According to SOGGA11, GdSbSO2 (space group Cm) has a calculated energy band gap of 1.7 eV.

According to r²SCAN, Ta<sub>4</sub>VPd (space group Amm2) (uniaxially strained by +1% along [100]) has an a-axis lattice constant of 3.280 Å, a b of 4.638 Å, a length of lattice vector c of 13.21 Å, a ρ<sub>calc</sub> of 14.56 g cm⁻³, an average nearest-neighbour interatomic distance of 2.710 Å and a shortest center-to-vertex distance in the Ta coordination polyhedron of 2.646 Å.

According to GGA-PBEsol, Zr<sub>5</sub>C<sub>4</sub>O (space group Immm) has a calculated energy band gap of 0.0 eV.

At the MACE-MPA-0 (machine-learned potential) level, SrLi6Zn4 (space group P-6m2) shows a formation energy from the elements of -0.1 eV per atom.

At the optPBE-vdW level, MnS<sub>2</sub> (space group P6<sub>3</sub>mc) (-2.4% equibiaxial strain in (0001)) (remark: doubtful) shows a strain-induced change in total energy of 7.118 meV atom⁻¹.

At the WC level, delafossite AgAlO<sub>2</sub> (space group R-3m) (uniaxially strained by +0.75% along [11-20]) (remark: doubtful) shows a hole effective mass (harmonic mean over directions) of 1.211 mₑ.

At the r²SCAN level, CdMnAu<sub>2</sub> (space group Fm-3m) shows a magnetic moment per atom of 1.1 μB/atom.

At the r²SCAN level, Au2InSn (space group P4/mmm) shows a formation energy from the elements of 0.0 eV per atom.